First-principles data

| Crystal | Space group | Functional | Remark | Volume [Å3/atom] |
|---|---|---|---|---|
| Sc7GaN8 | P4/mmm | PET-OMAD-S (machine-learned potential) | - | 11.0 |
| Sn4NiMn3Lu2 | C222, orthorhombic | DFT-HSE06 | doubtful | 21.7 |
| AgRhWV | Pmmm, orthorhombic | DFT-r2SCAN | - | 14.7 |
| MoAl | Pmma | EAM (force field) | - | 17.6 |